Simulation summary

Within DFT (r2SCAN), Mo substituting for Si in BaSiP2O8 in C2/m (1 in 4) is found to have a lattice constant a of 7.999 Å, a lattice constant b of 5.051 Å, a lattice constant c of 7.715 Å, a mean distance from the doped site to its 6 nearest neighbours of 1.997 Å and a change in volume per atom of 3.525 %.
Within DFT (r2SCAN), MgSc₂In in P4/mmm is found to have a lattice constant a of 4.587 Å and a lattice constant c of 4.267 Å.
Within DFT (r2SCAN), Zn3Al in P4/mmm is found to have a lattice constant a of 2.757 Å, a lattice constant c of 7.806 Å, a density of 6.245 g/cm³, a mean distance to the nearest neighbour of 2.734 Å and a shortest distance between two atoms of 2.727 Å.
Within DFT (r2SCAN), BaMgAu₂ in R3̄m is found to have a lattice constant a of 4.716 Å, a lattice constant c of 16.80 Å, a density of 8.554 g/cm³, a mean distance to the nearest neighbour of 2.941 Å and a shortest distance between two atoms of 2.788 Å.
HfZrS2Se2 in P3m1 was studied in r²SCAN+D3(BJ), where its lattice constant a equals 3.708 Å and its lattice constant c equals 24.13 Å.
Within r²SCAN+rVV10, Fe substituting for Sb in Sb2Se2Te in R-3m (1 in 14) is found to have a lattice constant a of 4.097 Å, a lattice constant c of 29.38 Å, a mean distance from the doped site to its 6 nearest neighbours of 2.734 Å and a change in volume per atom of -1.394 %.
The Cl_Te defect (next to 5 Pb and 1 Sn) in Pb₆SnTe₇ in R3̄ (site fraction 1/14) was studied in DFT (r2SCAN), where its lattice constant a equals 12.16 Å, its lattice constant c equals 11.36 Å, its mean distance from the doped site to its 6 nearest neighbours equals 3.311 Å and its change in volume per atom equals -0.116 %.
The Ni_Cu defect in HfPt₆Cu in P4/mmm (site fraction 1/4) was studied in DFT (r2SCAN), where its lattice constant a equals 3.947 Å, its lattice constant c equals 7.834 Å, its mean distance from the doped site to its 12 nearest neighbours equals 2.757 Å and its change in volume per atom equals -0.026 %.
Hf₂Se₃Te in Pm was studied in r²SCAN+D3(BJ), where its lattice constant a equals 6.427 Å, its lattice constant b equals 3.806 Å and its lattice constant c equals 6.590 Å.
Within DFT (r2SCAN), AlMo₆ in C2/m is found to have a lattice constant a of 7.688 Å, a lattice constant b of 4.439 Å, a lattice constant c of 6.865 Å, a density of 9.211 g/cm³, a mean distance to the nearest neighbour of 2.653 Å and a mean distance from Al to its 8 nearest neighbours of 2.750 Å.
Within DFT (r2SCAN), rhombohedral LaGaO3 in R-3c is found to have a lattice constant a of 5.531 Å and a lattice constant c of 13.35 Å. Measurements on it find a = 5.579, c = 13.54 Å (high-temperature, LaAlO3 type, high-temperature phase, hexagonal axes).
AgCuF₆ in P312 was studied in DFT (r2SCAN), where its lattice constant a equals 4.851 Å and its lattice constant c equals 4.651 Å.
Within DFT-PBEsol, GdNiP in P63/mmc is found to have a lattice constant a of 3.878 Å and a lattice constant c of 15.41 Å.
The Ni_Co defect (next to 6 Co and 8 Mn) in Mn₄Co₅Ga in P4/mmm (site fraction 1/20) was studied in DFT (r2SCAN), where its lattice constant a equals 2.854 Å, its lattice constant c equals 14.23 Å, its mean distance from the doped site to its 14 nearest neighbours equals 2.641 Å and its change in volume per atom equals 0.471 %.
The Pt_Au defect in LaAuZn₂Ge in I4mm (site fraction 1/5) was studied in DFT (r2SCAN), where its lattice constant a equals 4.248 Å, its lattice constant c equals 11.12 Å, its mean distance from the doped site to its 5 nearest neighbours equals 2.548 Å and its change in volume per atom equals -0.557 %.
Within DFT (r2SCAN), the Li_B defect in chalcopyrite CuBSe₂ in I4̄2d (site fraction 1/10) is found to have a lattice constant a of 5.294 Å, a lattice constant c of 9.872 Å, a mean distance from the doped site to its 4 nearest neighbours of 2.353 Å and a change in volume per atom of 2.326 %.
Within DFT (r2SCAN), ZnO in P3m1 is found to have a lattice constant a of 3.225 Å and a lattice constant c of 13.10 Å.
A 2D sheet of VSe₂ was studied in DFT-PBEsol, where its lattice constant a equals 3.273 Å and its height between the outermost atoms equals 3.184 Å.
Within DFT (r2SCAN), the Li_Hg defect (site 1 of 2) in Hg₃ZnTe₄ in Amm2 (site fraction 1/12) is found to have a lattice constant a of 4.513 Å, a lattice constant b of 9.110 Å, a lattice constant c of 12.89 Å, a mean distance from the doped site to its 4 nearest neighbours of 2.680 Å and a change in volume per atom of -1.601 %.
A thin (101̄0)-oriented layer of Y₃CuAl₅ (around 12 Å in thickness, indices relative to the ordered structure's axes) was studied in DFT-PBEsol, where its lattice constant a equals 4.262 Å, its lattice constant b equals 6.952 Å, its mean distance to the nearest neighbour equals 2.733 Å and its height between the outermost atoms equals 10.73 Å.
TiRu3Al2 in P4/mmm was studied in DFT (r2SCAN), where its lattice constant a equals 3.025 Å and its lattice constant c equals 8.956 Å.
The Hf_Ti defect (next to 6 Al, 2 Cu and 4 Ti) in Ti₆CuAl₅ in Cmmm (site fraction 1/18) was studied in DFT (r2SCAN), where its lattice constant a equals 3.934 Å, its lattice constant b equals 11.79 Å, its lattice constant c equals 8.200 Å, its mean distance from the doped site to its 12 nearest neighbours equals 2.847 Å and its change in volume per atom equals 1.003 %.
Within DFT (r2SCAN), Al₅As₃Se₃ in Pm is found to have a lattice constant a of 3.951 Å, a lattice constant b of 11.84 Å and a lattice constant c of 5.659 Å.
CsCo₂P₂ in I4/mmm was studied in DFT-PBEsol, where its lattice constant a equals 3.642 Å, its lattice constant c equals 14.28 Å, its density equals 5.483 g/cm³, its mean distance to the nearest neighbour equals 2.442 Å and its shortest distance between two atoms equals 2.176 Å.